Computed values

r²SCAN+rVV10 run on trigonal Li5Cu2Ge2 in P-3m1, trigonal finished: ρ_calc = 4.17 g/cm³, E_hull (compound itself excluded from the hull) = 1 meV atom⁻¹, crystal binding energy relative to isolated atoms = 3.03 eV/atom, Fermi-level density of states = 0.14 per eV per atom
r²SCAN+rVV10 run on Ba3Pt2Bi2I in P63/mmc finished: ρ_calc = 8.16 g/cm³, E_hull (compound itself excluded from the hull) = 5 meV atom⁻¹, crystal binding energy relative to isolated atoms = 4.36 eV/atom, Fermi-level density of states = 0.33 per eV per atom
DFT (r2SCAN) run on orthorhombic Rb2CuInH4 in Amm2, orthorhombic finished: ρ_calc = 3.37 g/cm³, E_hull (compound itself excluded from the hull) = 256 meV atom⁻¹, crystal binding energy relative to isolated atoms = 2.10 eV/atom, Fermi-level density of states = 0.17 per eV per atom
DFT (r2SCAN) run on orthorhombic CaCu2SiSe4 in I222, orthorhombic finished: ρ_calc = 4.79 g/cm³, E_hull (compound itself excluded from the hull) = 85 meV atom⁻¹, crystal binding energy relative to isolated atoms = 3.86 eV/atom
r²SCAN+rVV10 run on Na3OI in Pm-3m finished: ρ_calc = 3.52 g/cm³, E_hull (compound itself excluded from the hull) = -3 meV atom⁻¹, crystal binding energy relative to isolated atoms = 2.98 eV/atom
DFT (r2SCAN) run on rhombohedral Li2Pt3 in R-3m, rhombohedral finished: ρ_calc = 14.19 g/cm³, crystal binding energy relative to isolated atoms = 4.55 eV/atom, Fermi-level density of states = 0.328 per eV per atom
r²SCAN+rVV10 run on NaHCl2 in C2/m finished: ρ_calc = 1.85 g/cm³, E_hull (compound itself excluded from the hull) = 36 meV atom⁻¹, crystal binding energy relative to isolated atoms = 2.88 eV/atom
DFT (r2SCAN) run on orthorhombic LaMgNiIn3 in Cmcm, orthorhombic finished: ρ_calc = 6.88 g/cm³, E_hull (compound itself excluded from the hull) = -19 meV atom⁻¹, crystal binding energy relative to isolated atoms = 3.38 eV/atom, Fermi-level density of states = 0.34 per eV per atom